When BiCu2SbSe2S2 (space group Pmn21) is calculated with r2SCAN+D4, the bulk elastic modulus is 51 GPa.
We ran r2SCAN+U+rVV10 on Li₄Cr₅F₃₀ (space group #2) and found that its bulk elastic modulus is 24 GPa.
We ran r2SCAN on Zr2Tc2C3 (space group C2/m) and found that its bulk elastic modulus is 231 GPa.
When CsCa₂Cu₉As₅ (space group #187) is calculated with PBEsol, the bulk elastic modulus is 72 GPa.
We ran r2SCAN on Ba₂Sr₃Ni₂Sc₄Si₂O₁₀ (space group #139) and found that its bulk elastic modulus is 106 GPa.
When Hf₂N₂Te (space group #15) is calculated with r2SCAN, the bulk elastic modulus is 92 GPa.
When MnAlTi₅TaO₁₆ (space group #35) is calculated with r2SCAN+U, the bulk elastic modulus is 232 GPa.
When Zr₄Fe₆CoAl (space group #164) is calculated with r2SCAN, the bulk elastic modulus is 131 GPa.
When Bi₉VO₁₆ (space group #85) is calculated with r2SCAN, the bulk elastic modulus is 54 GPa.
When CaSc₄InN₃ (space group #63) is calculated with r2SCAN, the bulk elastic modulus is 91 GPa.
When LaNi4 (space group R-3m) is calculated with r2SCAN, the bulk elastic modulus is 117 GPa.
We ran r2SCAN+U on KLiCa2Mn2V4(PO4)6 (space group P1) and found that its bulk elastic modulus is 98 GPa.
We ran r2SCAN on La₆Ac₂O₁₀NF (space group #6) and found that its bulk elastic modulus is 104 GPa.
We ran r2SCAN on LiMgOF (space group #123) and found that its bulk elastic modulus is 105 GPa.
When Cs₅LaBi₄Te₁₀ (space group #12) is calculated with r2SCAN+rVV10, the bulk elastic modulus is 28 GPa.
When SeO₃ (space group #148) is calculated with r2SCAN+rVV10, the bulk elastic modulus is 66 GPa.